1. β-Si3N4(0001) with 6.0 NH2 and 6.0 NH per nm², band of the N-H stretch of weakly hydrogen-bonded NH bonded to two Si (2 modes per cell) at the reacting site before the step N-H* + SiHCl3 → N-SiHCl2* + HCl, 1.5 nm² cell: r²SCAN+rVV10 (remark: such values missed their lab check in r2SCAN+rVV10) intensity-weighted band centre (harmonic) 3394 cm⁻¹, harmonic vibrational frequency upon H-to-D isotopic substitution 2479 cm⁻¹
2. OH-terminated α-cristobalite SiO2(101) with 4.9 single Si-OH groups per nm², loss peak (mostly the O-H stretch of hydrogen-bonded OH bonded to Si; the lower in wavenumber of 2 such) in the infrared difference spectrum (after less before, reacting groups only, field normal to the surface, 20 cm-1 line width) of the step O-Mo(NMe2)3* → O-MoH(NMe2)2* + MeN=CH2 (earlier: Mo(NMe2)4 binds at O-H and loses NMe2 as HNMe2), slab model with a cell area of 1.6 nm²: r²SCAN+rVV10 (remark: such values missed their lab check in r2SCAN+rVV10; the product may have lower forms) harmonic vibrational frequency 3015 cm⁻¹
3. bare Ru(0001) surface, band of the antisymmetric deformation of CH3 bonded to N (the lower in wavenumber of 2 such; one mode per cell) at the reacting site after the step NMe2* → MeN=CH2* + H* (earlier: NMe2 is adsorbed alone), slab model with a cell area of 1.0 nm²: GGA-PBEsol (remark: such values missed their lab check in r2SCAN+rVV10; the product may have lower forms) harmonic vibrational frequency 1348 cm⁻¹
4. A-La2O3, silicon substituting for lanthanum next to yttrium substituting for lanthanum, charge +1, C1 but nearly Cs symmetry, local vibrational mode: the 3rd highest of 4, mainly a stretch of O-Si: r2SCAN meta-GGA (remark: its lab check passed, but had no case like this) harmonic frequency 812 cm⁻¹, harmonic vibrational frequency with silicon-30 substituted for the defect's silicon-28 atom 808 cm⁻¹
5. amorphous InGaZnO4 with 6.9 OH per nm², band of the O-H stretch of hydrogen-bonded OH bonded to In and Zr (one mode per cell) at the reacting site after the step O-ZrCl3* + H2O → O-ZrCl2(OH)* + HCl (earlier: ZrCl4 binds at O-H and loses Cl as HCl), 1.2 nm² cell: GGA-PBEsol (remark: such values missed their lab check in r2SCAN+rVV10; one small patch, and a learned potential made the glass; other bonds also changed, which the equation doesn't show; the product may have lower forms) harmonic vibrational frequency 2632 cm⁻¹
6. bare Mo(110), band of the symmetric C-H stretch of CH3 bonded to O (one mode per cell) at the reacting site before the step OMe* + H* → MeOH (earlier: MeOH dissociates at a bond to H), 1.1 nm² cell: r²SCAN+rVV10 (remark: such values missed their lab check in r2SCAN+rVV10) harmonic vibrational frequency 2999 cm⁻¹, 0→1 transition wavenumber (Morse oscillator estimate) 2868 cm⁻¹, harmonic vibrational frequency upon H-to-D isotopic substitution 2144 cm⁻¹
7. (10-10) surface of GaN with one NH2 group bonded to each outermost gallium and one hydrogen atom to each outermost nitrogen, band of the scissor of NH2 bonded to Ga (2 modes per cell) at the reacting site before the step N-H* + SiMe3(NMe2) → N-SiMe3* + HNMe2, slab model with a cell area of 1.0 nm²: rev-vdW-DF2 intensity-weighted band centre (harmonic) 1523 cm⁻¹
8. 4H-SiC (P63mc, #186), antisite silicon on the carbon sublattice next to a carbon-site vacancy, 4H polytype, charge +1, C1 symmetry, local vibrational mode: the 2nd highest of 2, in a phonon gap: r2SCAN meta-GGA (remark: its lab check passed, but had no case like this) harmonic frequency 648 cm⁻¹
9. otherwise H-covered Si(001)-2×1, band of the antisymmetric Si-H stretch of SiH3 bonded to Si (mixed with the antisymmetric Si-H stretch of SiH3 bonded to C; one mode per cell) at the reacting site after the step Si2H6(g) → SiH3* + SiH3* (at the two atoms of one dimer (bare Si and bare C)), 2.4 nm² cell: rev-vdW-DF2 (remark: the product may have lower forms) harmonic vibrational frequency 2141 cm⁻¹
10. β-Ga2O3 (C2/m, #12), carbon substituting for oxygen next to germanium substituting for gallium, charge 0, at a 3-fold site of O and a 4-fold site of Ga, C1 symmetry, local vibrational mode: the highest of 2, mainly a stretch of Ge-C: HSE06 at r²SCAN's lattice (remark: its lab check passed, but had no case like this) harmonic frequency 912 cm⁻¹